DFT results

Formula; Symmetry; System; Method; Shortest fluorine-silicon distance [Å]; Shortest fluorine-molybdenum distance [Å]; Separation of the fluorine atom from the closest ideal F-neighboring silicon lattice site [Å]; F jump distance [Å]
moly disilicide; I4/mmm; F_i migration, F surrounded by 2 Si and 2 Mo at the rate-determining saddle point for three-dimensional diffusion; DFT-r2SCAN; 1.92; 2.07; 1.51; 1.88